DFT results

With GGA-PBEsol, we obtain for Ga2InAsSb2 (I-4m2) a density of states within about 0.2 eV of the Fermi energy of 0.386 states/eV per atom.
Calculations on IrBr3 (C2/m) with PBE+D3(BJ) yield a formation energy from the elements of -0.48 eV/atom. When IrBr3 (C2/m) is measured, the formation enthalpy is -177.8 kJ/mol (298.15 K).
Calculations on the zinc metagermanate ilmenite (112̄0) surface (10.0 Å slab) with r²SCAN (remark: doubtful: the cells may differ in a second way, such as a distortion that only some of them made, so their differences needn't come from the stated change) yield a conduction band minimum below the vacuum level of 5.06 eV.
With DFT-LDA, we obtain for the trigonal C4 Si3 Ti1 (112̄0) surface (P3m1, #156) (7.8 Å slab) a conduction band minimum below the vacuum level of 4.16 eV.